Simulation summary

Formula	Case	Theory	Remark	Result
oxygen vacancy near the a-SiO2/a-InGaZnO4 interface (model 2)	6.6 Å into the a-InGaZnO4 from interface 1	HSE06	one site in one model; a metastable level; the glass itself may hold the carrier; a nearby site is lower; a lower state of another sort isn't counted; a lower structure may be missing; this method missed its lab check	(+2/+1) charge transition level above the a-InGaZnO4 VBM 2.55 eV
substitutional Cu on an Ga site with added H near the amorphous Al2O3/amorphous InGaZnO4 interface	1.9 Å into the a-InGaZnO4 from interface 1	HISS	one site in one model; includes a wider rearrangement of the stack; its depth differs with its charge; the same calculation in HSE06 missed its lab check	(+3/0) charge transition level above the a-InGaZnO4 VBM 1.41 eV